Computed values

According to r2SCAN with independent particles and HSE06's gap, at long wavelengths, triclinic Be₄Si₁₁H₂₁ [P1̄, no. 2] has a long-wave birefringence by independent particles of 0.415 and a long-wave refractive index by independent particles of 1.97.

According to r2SCAN+U with independent particles and r2SCAN+U's gap, at long wavelengths, orthorhombic Y₂Cu₂O₅ (yttrium copper oxide) [Pnma, no. 62] has a long-wave birefringence by independent particles of 0.054 and a long-wave refractive index by independent particles of 2.21.

At the r2SCAN+U with independent particles and r2SCAN+U's gap, at long wavelengths level, Tm2CuFeO6 [P21/c] shows a long-wave birefringence by independent particles of 1.051 and a long-wave refractive index by independent particles of 3.44.

At the r2SCAN with independent particles and HSE06's gap, at long wavelengths level, monoclinic KBeInSiS₄ [C2, no. 5] shows a long-wave birefringence by independent particles of 0.108 and a long-wave refractive index by independent particles of 2.22.

At the r2SCAN+rVV10 with independent particles and HSE06's gap, at long wavelengths level, orthorhombic Ba₆PdTi₂O₁₁ (barium palladium titanium oxide) [Immm, no. 71] shows a long-wave birefringence by independent particles of 0.091 and a long-wave refractive index by independent particles of 2.13.

At the r2SCAN with independent particles and HSE06's gap, at long wavelengths level, tetragonal KGaSe₂ (potassium gallium selenide) [I4̄m2, no. 119] shows a long-wave birefringence by independent particles of 0.011 and a long-wave refractive index by independent particles of 2.32.

According to r2SCAN with independent particles and HSE06's gap, at long wavelengths, KInI2 [Pnma] has a long-wave birefringence by independent particles of 0.708 and a long-wave refractive index by independent particles of 2.36.

According to r2SCAN with independent particles and HSE06's gap, at long wavelengths, triclinic LaMgZnNbN₄ [P1, no. 1] has a long-wave birefringence by independent particles of 0.031 and a long-wave refractive index by independent particles of 2.51.

According to r2SCAN+rVV10 with independent particles and HSE06's gap, at long wavelengths, orthorhombic SrSn₂S₃ (strontium tin sulfide) [Imm2, no. 44] has a long-wave birefringence by independent particles of 0.460 and a long-wave refractive index by independent particles of 3.61.

At the r2SCAN+rVV10 with independent particles and HSE06's gap, at long wavelengths level, tetragonal Ba₄SrSn₅O₁₅ (barium strontium tin oxide) [P4/mmm, no. 123] shows a long-wave birefringence by independent particles of 0.000 and a long-wave refractive index by independent particles of 1.98.

At the r2SCAN with independent particles and HSE06's gap, at long wavelengths level, Ag2MgO4 [I41/a] shows a long-wave birefringence by independent particles of 0.318 and a long-wave refractive index by independent particles of 2.80.

At the r2SCAN with independent particles and HSE06's gap, at long wavelengths level, monoclinic Ag₂CdGeTe₂Se₂ [C2, no. 5] shows a long-wave birefringence by independent particles of 0.180 and a long-wave refractive index by independent particles of 3.05.